Calculated properties

| formula | symmetry | functional | result |
|---|---|---|---|
| Sn5Sb | P6/mmm | r2SCAN | colour CIELAB (L*) 93; colour CIELAB (a*) -3; colour CIELAB (b*) -3; colour CIELAB (C*) 4 |
| La4MgAgZn2 | R-3m | r2SCAN | field gradient Vzz (Mg) -0.26 ×10²¹ V/m²; field gradient's asymmetry (Mg) 0.00; quadrupole coupling size (Mg) 1.26 MHz; highest NQR line (Mg) 0.377 MHz; field gradient Vzz (Ag) 2.97 ×10²¹ V/m²; field gradient's asymmetry (Ag) 0.00 |
| Na2NpF6 | P321 | r2SCAN+U | energy of formation -3.58 eV/atom |
| Cs₂NbTe₃ | Cmcm, orthorhombic | r2SCAN+rVV10 shifted to the HSE06 gap | refractive index at long wavelengths 2.47; electronic permittivity 6.12; refractive index at 589 nm 2.69; birefringence at long wavelengths 0.399; birefringence at 589 nm 0.363; onset of direct absorption at 1 per μm 1.67 eV |
| AlCaSr | Cmcm, orthorhombic | r2SCAN | electrons per atom (filled shells, Al 3p) 3.0; band centre from the Fermi level (filled shells, Al 3p) -1.57 eV |
| Ba2Cd(HPO4)2(H2PO4)2 | P21/c | r2SCAN | mean Bader basin volume (Ba) 24.2 Å³; mean Bader basin volume (Cd) 14.5 Å³; mean Bader basin volume (H) 1.3 Å³; mean Bader basin volume (P) 2.8 Å³; mean Bader basin volume (O) 15.9 Å³ |
| CoRh4Al5 | P4/mmm | r2SCAN | electrons per atom (filled shells, Co 3d) 8.0; band centre from the Fermi level (filled shells, Co 3d) -1.99 eV; electrons per atom (filled shells, Rh 4d) 8.5; band centre from the Fermi level (filled shells, Rh 4d) -3.53 eV; electrons per atom (filled shells, Al 3p) 2.1; band centre from the Fermi level (filled shells, Al 3p) -4.69 eV |
| Mg3Pd | Pnma | r2SCAN | mean Bader charge (Mg) 1.37 e; mean Bader charge (Pd) -4.10 e |
| CaCu₂SrZn₂ | P-3m1, trigonal | r2SCAN | absorption of a small sphere in water (400 to 700 nm) 29 μm²/μm³; absorption of a small sphere in water (700 to 1350 nm) 6.4 μm²/μm³ |
| RbLaPuCl6 | P-31c | HSE06 | theoretical least direct gap 1.67 eV |
| La₂PPd₂Pt₆ | Amm2, orthorhombic | r2SCAN | states at the Fermi level per eV per atom of its element (La 5d) 0.27; states at the Fermi level per eV per atom of its element (La 4f) 0.044; states at the Fermi level per eV per atom of its element (Pd 4d) 0.33; states at the Fermi level per eV per atom of its element (Pt 5d) 0.35; states at the Fermi level per eV per atom of its element (P 3p) 0.30 |
| HfMnZn₁₇ | R3m, rhombohedral | r2SCAN | nearest neighbours (Zn–Zn) 2.45 Å; nearest neighbours (Mn–Zn) 2.80 Å; nearest neighbours (Hf–Zn) 3.01 Å |